With DFT-HSE06, we obtain for TlCuSc2Se4 (space group R3m) a calculated smallest direct band-gap energy Eg,dir of 1.87 eV.
With VASP (PBEsol with hybrid band edges), we obtain for silicon containing 10^19.1 boron atoms per cm³, grown in a 10^−2.5 bar hydrogen atmosphere at 700 °C and then heat-treated at 400 °C a log10 of the hole concentration in cm⁻³ of 19.10, a common logarithm of the solubility per cubic centimeter of 18.76 and a dopant supersaturation of 0.129 eV.